Calculated properties

EV93 run on PtSnHf2S8 (P3m1, no. 156) finished: calculated lowest direct bandgap = 1.665 eV
DFT-HSE06 run on MgGeS2 (P63mc) finished: calculated lowest direct bandgap = 2.852 eV